Calculated properties

formula, symmetry, case, theory, density of states within about 0.4 eV of the Fermi level [states/eV per atom]
rhombohedral Pt₃Au, R3̄m, -, r2SCAN meta-GGA, 1.111
rhombohedral La₂PtAl₃, R3̄m, "point defect Pb_Al, 1-in-12 replacement", TM, 0.604